DFT results

* LaInSiSn (Pmmm), on the lattice of LaInGaSn: r2SCAN mean density of states in a window of roughly ±0.2 eV centred on EF 0.488 states/eV per atom, direction-averaged Drude plasma frequency 6.783 eV, direction-averaged resistivity scaling figure of merit (ρ0λ) 10.88 10⁻¹⁶ Ω m²